| Crystal | System | Theory | Remark | Result |
|---|---|---|---|---|
| Nb vacancy on Al-terminated D022 Al3Nb(110) | ideal cut, lowest-energy termination | r2SCAN meta-GGA | not checked against measurements; a lower path may exist; may include the magnetism of the slab's underside; uses lower magnetic states in which it wasn't relaxed | imaginary frequency of the transition state across [-110] (absolute value) 2.1 THz |
| the Al vacancy on Al/Cu-terminated C2/m CuAl(001) | ideal cut, lowest-energy termination, cell with β = 125° | r2SCAN meta-GGA | not checked against measurements; its lowest form is Cu vacancy plus Cu on Al's site; a lower path may exist | imaginary frequency of the transition state across [0-10] (absolute value) 1.7 THz |